Simulation summary

HSE06 run on B3P2Sb (space group Imm2), at 4 GPa finished: calculated band gap = 1.17 eV
BEEF-vdW run on Zr4CuPdAs6 (space group I-42m, No. 121) finished: E_form = -0.73 eV per atom